DFT results

Compound, Space group, Case, Theory, Remark, Surface energy γ [J/m2]
Cu₂GeTe₂S(110) surface, Cmc2₁, -, r2SCAN+rVV10, -, 0.4
SnTi₇Pb₂₄O₄₀(110) surface, P1, -, DFT-r2SCAN, -, 0.6
Ga₂ZnSc(100) surface, P4/mmm, -, DFT-r2SCAN, -, 1.3
BiLa₃O₂(001) surface, I4/mmm, -, DFT-r2SCAN, -, 0.7
SrNaAs(112̄2) surface, P6̄2m, -, DFT-r2SCAN, perhaps lowered by a distortion, 0.7
TlSe-type In₀.₅Ga₀.₅Te(110) surface, -, -, RPBE, may be polar, 0.2
MgRh6SiAs3, P-6m2, (20-21) surface, DFT-r2SCAN, -, 1.4
LiAlO2, P41212, (103) surface, DFT-r2SCAN, -, 1.6
Mo₃Ti₃B₄(011) surface, Amm2, -, DFT-r2SCAN, -, 3.3
HfYN₂(101̄7) surface, R3̄m, -, DFT-r2SCAN, -, 1.8
Mg₄YBa₃(001) surface, P4/mmm, -, DFT-r2SCAN, -, 0.6
α-Al₂BaGe₂(101) surface, -, -, DFT-r2SCAN, -, 0.8
AlAuNi₂(102) surface, P4/mmm, NSP calculation, DFT-r2SCAN, -, 1.6
Cd₁₁WAs₂₄(111) surface, C222, -, r2SCAN+rVV10, perhaps lowered by a distortion, 0.6
V3Te, Pm-3n, (321) surface, DFT-r2SCAN, -, 1.9
Pd₂ScCa(111) surface, Fm3̄m, -, DFT-r2SCAN, -, 1.1